Calculations on the reaction Ga-O + H2 → Ga-H + H-O of one molecule with one Ga-O bond in InGaZnO4 in non-crystalline form (at one 1.86 Å bond picked as typical, with the attacked Ga bonded to 4 O, and the leaving O to 2 Ga, 1 Zn and 1 In at angles of 83°, 98° and 116° to the bond, at the transition state) with r²SCAN+rVV10 (remark: a learned potential made the glass; other bonds change too; reducing the cations instead may be far more favourable; the attacked bond doesn't fully break) yield a net atomic charge on the attacked Ga (Bader) of 1.88 e, a QTAIM charge of the leaving O atom of -1.23 e, a q_Bader(attacking H of the molecule) of -0.29 e and a net Bader charge on the transferring H of 0.28 e.